Simulation summary

Q: What does LDA give for the Sb$_\text{Se}$ (q = 0) defect (next to 1 Al and 2 Sb) in AlSbSe$_4$ (space group C2/m, monoclinic) (supercell size: 36 atoms, reference: pure elements) (remark: doubtful: it includes the strain energy of another functional's geometry)?
A: The ΔE$_f$ is -0.83 eV.

Task: estimate the rev-vdW-DF2 result for the V$_\text{Ru}$ (q = 0) defect in IrRuYSi$_2$ (space group I-4m2, tetragonal) (supercell size: 25 atoms, reference: pure elements) (remark: doubtful: it includes the strain energy of another functional's geometry).
Answer: ΔE$_f$ 1.99 eV

Q: What does revTPSS give for the Ru$_\text{Ir}$ (q = 0) defect in IrRu$_2$Hf$_3$ (space group P4/mmm, tetragonal) (supercell size: 24 atoms, reference: pure elements) (remark: doubtful: it includes the strain energy of another functional's geometry)?
A: The ΔE$_f$ is 0.19 eV.

Task: estimate the PBEsol result for the C$_\text{i}$ (q = 0) defect in Pb$_2$Pu (space group I4$_1$/amd, tetragonal) (24-atom host supercell, Pb-rich regime).
Answer: ΔE$_f$ 1.36 eV

Q: What does r²SCAN give for a neutral He interstitial in LuCuO2 (space group P63/mmc) (32-atom cell, from the pure elements)?
A: The ΔE$_f$ is 0.69 eV.

Q: What does SOGGA11 give for the Ga$_\text{Sn}$ (q = 0) defect in SnGaCu$_2$La (space group P4/nmm, tetragonal) (supercell size: 30 atoms, reference: pure elements) (remark: doubtful: it includes the strain energy of another functional's geometry)?
A: The ΔE$_f$ is 0.21 eV.

Q: What does PBEsol give for the F$_\text{i}$ (q = 0) defect in AlIn$_3$P$_3$As (space group Cm, monoclinic) (supercell size: 32 atoms, reference: pure elements)?
A: The ΔE$_f$ is -2.37 eV.

Task: estimate the MACE-MPA-0 (machine-learned potential) result for the V$_\text{Ga}$ (q = 0) defect (site 1 of 7) in Ga$_7$PSb$_6$ (space group P1, triclinic) (supercell size: 28 atoms, reference: pure elements).
Answer: ΔE$_f$ 1.61 eV

Q: What does HSE06+D3(BJ) give for the Te$_\text{S}$ (q = 0) defect (site 2 of 2) in Mo$_3$S$_3$SeTe$_2$ (space group Cm, monoclinic) (supercell size: 36 atoms, reference: pure elements) (remark: doubtful: it includes the strain energy of another functional's geometry)?
A: The ΔE$_f$ is 1.10 eV.

Q: What does PBEsol give for the V$_\text{N}$ (q = 0) defect in SnYMg$_2$N (space group P4/mmm, tetragonal) (supercell size: 30 atoms, reference: pure elements)?
A: The ΔE$_f$ is 2.59 eV.

Q: What does PET-MAD-S 1.6 (machine-learned potential) give for a neutral W vacancy (next to 4 S and 2 Se) in TaW3S7Se (space group Pm) (24-atom cell, from the pure elements) (remark: doubtful: it includes the strain energy of another functional's geometry)?
A: The ΔE$_f$ is 4.98 eV.

Task: estimate the r²SCAN+SOC result for the H$_\text{i}$ (q = 0) defect in Zn$_2$YBaGe$_2$ (space group P6$_3$/mmc, hexagonal) (supercell size: 36 atoms, reference: pure elements) (remark: doubtful: it includes the strain energy of another functional's geometry).
Answer: ΔE$_f$ -0.75 eV

Task: estimate the HSE06 result for a neutral Be-on-Si antisite in Be2Y2SiO7 (space group P-421m) (48-atom cell, from the pure elements) (remark: doubtful: it includes the strain energy of another functional's geometry).
Answer: ΔE$_f$ 7.79 eV

Task: estimate the PET-OMat-S (machine-learned potential) result for the V$_\text{Au}$ (q = 0) defect (site 2 of 3) in AgAu$_5$ (space group P4/mmm, tetragonal) (24-atom host supercell, Ag-rich regime).
Answer: ΔE$_f$ 0.24 eV

Task: estimate the r²SCAN result for the V$_\text{N}$ (q = 0) defect (next to 3 Ga and 1 In) in GaInN$_2$ (space group R3m, rhombohedral) (supercell size: 28 atoms, reference: pure elements).
Answer: ΔE$_f$ 2.86 eV

Task: estimate the r²SCAN result for the V$_\text{Si}$ (q = 0) defect in AlHf$_2$Si$_2$ (space group Immm, orthorhombic) (supercell size: 30 atoms, reference: pure elements).
Answer: ΔE$_f$ 1.42 eV

Task: estimate the r²SCAN result for the Nb$_\text{i}$ (q = 0) defect in Mo$_2$NbVO$_{10}$ (space group P4mm, tetragonal) (supercell size: 28 atoms, reference: pure elements).
Answer: ΔE$_f$ -0.71 eV

Q: What does r²SCAN give for a neutral S vacancy in HgSnS (space group P-1) (36-atom cell, from the pure elements) (remark: doubtful: it includes the strain energy of another functional's geometry)?
A: The ΔE$_f$ is 1.56 eV.

Task: estimate the LDA result for the V$_\text{Mg}$ (q = 0) defect (site 1 of 2) in SnPb$_2$Mg$_2$S$_5$ (space group R3m, rhombohedral) (supercell size: 30 atoms, reference: pure elements) (remark: doubtful: it includes the strain energy of another functional's geometry).
Answer: ΔE$_f$ 3.27 eV

Q: What does PBEsol give for the V$_\text{Sc}$ (q = 0) defect in Al$_3$Co$_4$Sc (space group P4/mmm, tetragonal) (supercell size: 32 atoms, reference: pure elements)?
A: The ΔE$_f$ is 3.52 eV.

Task: estimate the HSE06+D3(BJ) result for the Ta$_\text{Hf}$ (q = 0) defect (site 1 of 2) in TaHf$_3$Se$_8$ (space group P-3m1, trigonal) (supercell size: 36 atoms, reference: pure elements) (remark: doubtful: it includes the strain energy of another functional's geometry).
Answer: ΔE$_f$ 2.46 eV

Task: estimate the SevenNet-0 (machine-learned potential) result for the V$_\text{Fe}$ (q = 0) defect in Ni$_3$Fe$_2$Ca (space group P6/mmm, hexagonal) (supercell size: 36 atoms, reference: pure elements).
Answer: ΔE$_f$ 0.33 eV

Q: What does optB88-vdW give for the O$_\text{i}$ (q = 0) defect in Al$_5$CuTi (space group R3m, rhombohedral) (supercell size: 28 atoms, reference: pure elements) (remark: doubtful: it includes the strain energy of another functional's geometry)?
A: The ΔE$_f$ is -3.32 eV.

Task: estimate the OFR2 result for the V$_\text{Np}$ (q = 0) defect in NaCl-type NpN (32-atom host supercell, N-rich regime) (remark: doubtful: it includes the strain energy of another functional's geometry).
Answer: ΔE$_f$ 0.84 eV